Calculated properties

* Li2GeO3 (Cc): rigid-ion Morse (force field) lowest optical-branch frequency at the BZ center (negative for an imaginary mode) 117.6 cm^-1
* C34H42N6NiS4 (P-1), at 2 GPa: r2SCANh calculated smallest direct gap 1.165 eV
* CdTe (P42/mnm): GLLB-SC calculated smallest direct gap 1.521 eV; vs experimental value: CdTe (β, F-43m): band gap 1.44 eV (300 K)
* C28H14O6 (P21/c), at 8 GPa: MVS CBM effective mass 1.64 mₑ
* Tb3VB5C2 (Cmcm): PBE formation energy per atom -0.37 eV per atom
* LiVNO (Pmmn): PET-OMAD-S (machine-learned potential) mean atomic volume 8.2 Å^3/atom
* VSnS2Se2 (Pm): rev-vdW-DF2 average DOS within approximately ±0.2 eV of the Fermi level 0.456 states/eV per atom, spin polarization P close to the Fermi level 37.97 %, maximum site-projected spin moment 0.683 μ_B
* NaBe4P3 (R-3m): SevenNet-l3i5 (machine-learned potential) bulk modulus B_0 87 GPa